Computed values

the decomposition of adsorbed SiIN(C(CH$_{3}$)(NCH(CH$_{3}$)$_{2}$))(CH(CH$_{3}$)$_{2}$) to adsorbed SiN(C(CH$_{3}$)(NCH(CH$_{3}$)$_{2}$))(CH(CH$_{3}$)$_{2}$) and an adsorbed iodine atom on the Co/Si-terminated (110) surface of CoSi$_{2}$ was studied in r²SCAN+rVV10//rev-vdW-DF2 (remark: the same calculation in rev-vdW-DF2 missed its lab check; the barrier may be too low, as DFT didn't follow the whole path), where its forward activation barrier from the adsorbed reactant equals 0.29 eV.
wurtzite AlN with Mg on 12.5% of the cation sites and Hf on 12.5% of the cation sites, with the dopants confined to every second basal plane (stress-free, Al36Mg6Hf6N48 cell, lowest unconstrained path found for polarization reversal in 48 formula units) was studied in r²SCAN+rVV10, where its volume per cation at the transition state equals 22.73 Å³, its c/a at the transition state equals 1.598 and its calculated bandgap energy (at the transition state) equals 2.96 eV.
Within harmonic transition-state theory on r²SCAN+rVV10//rev-vdW-DF2, the reaction Mo((CH3)3CN)2Cl2* → Mo(CH3C(CH2)(CH3)N)((CH3)3CN)Cl2* + H* on Mo(110) precovered with 9.1 CO per nm² (supercell area of 1.75 nm²) (remark: the same calculation in rev-vdW-DF2 missed its lab check on clean surfaces' barriers; the surface itself rearranges; the layer rearranges into a higher form than its reference, and a lower one may exist; any barrier to entering the layer is left out; may be too fast, as any rise to the separated fragments isn't counted) is found to have a decadic logarithm of the reactive sticking coefficient at 300 °C in the absence of blocking by the layer of 0.0.
CH$_{3}$CH$_{2}$OH(ads) → CH$_{2}$CH$_{2}$OH(ads) + H(ads) on Rh(111) at a F precoverage of 9.9 nm⁻² (supercell area of 1.01 nm²) was studied in optB88-vdW//rev-vdW-DF2 (remark: not checked against measurements), where its ΔE$_{rxn}$ (species adsorbed separately) equals 0.64 eV.
A Sr-for-Hf substitution adjacent to interstitial Li in baddeleyite-type HfO$_{2}$ (net magnetization 1 μB (q = 0), 0 μB (q = -1), metastable geometry for q = -1) was studied in r²SCAN (remark: one charge is never the lowest (negative U); the host also self-traps holes; from an extrapolated curve; such barriers missed their lab check, and real ones can be far lower), where its classical barrier for hole capture at charge state -1 (configuration-coordinate diagram) equals 0.13 eV and its Marcus barrier height for hole trapping at the defect with charge -1 equals 0.16 eV.
An O atom (bonded to 1 In, 2 Ga and 1 Zn at 1.87 to 2.28 Å) in In-Ga-Zn oxide (amorphous, 1:3:6 metal atomic ratio) (sample 6, generated by quenching, no defect introduced) was studied in r²SCAN (remark: such values missed their lab check; a learned potential made the glass), where its ¹⁷O quadrupole coupling C_Q (eQV_zz/h) equals -1.69 MHz and its quadrupolar asymmetry parameter η$_{Q}$ equals 0.83.
Within PBE0-D3(BJ)//ωB97X-D3(BJ), the YCl$_{3}$···HN(CH$_{3}$)$_{2}$ reactant complex on the gas-phase protonolysis pathway to Y(N(CH$_{3}$)$_{2}$)Cl$_{2}$ + HCl (singlet state) (remark: not checked against measurements) is found to have an enthalpy at 298 K with respect to the infinitely separated reactants of -162.0 kJ/mol.
Within rev-vdW-DF2, Cu(P(CH3)3)Cp adsorbed on Cu(111) (remark: this method missed its lab check on binding energies) is found to have a harmonic Gibbs free energy of adsorption at 10 Pa and 200 °C of -0.41 eV, a harmonic Gibbs free energy of adsorption at 10 Pa and 300 °C of -0.15 eV and a harmonic Gibbs free energy of adsorption at 10 Pa and 400 °C of 0.12 eV.